Computed values

Q: What does GGA-PBEsol give for the band of the Hf-O stretch of O bonded to two Hf and Ru (mixed with the antisymmetric Hf-O stretch of O bonded to three Hf and Ru; Ru-O stretch of O bonded to two Hf and Ru; the higher in wavenumber of 2 such; one mode per cell) at the reacting site after the step O-H* + RuCp2 → O-Ru(C5H5)* + CpH on hydroxylated monoclinic HfO2(-111), with 2.3 terminal OH and 2.3 bridging OH per nm² (1.3 nm² cell) (remark: such values missed their lab check in r2SCAN+rVV10; the product may have lower forms; less sure, as it couples to atoms that were held)?
A: The harmonic wavenumber is 570 cm⁻¹.

Q: What does ωB97X-D3(BJ) (ωB97X-V for some structures) give for the pre-reaction complex for the gas-phase abstraction reaction CoH(PF$_{3}$)$_{4}$ + H → Co(PF$_{3}$)$_{4}$ + H$_{2}$ (spin multiplicity 2)?
A: The entropy relative to the separated reactants at 298 K and 1 bar is -56.7 J/(mol K).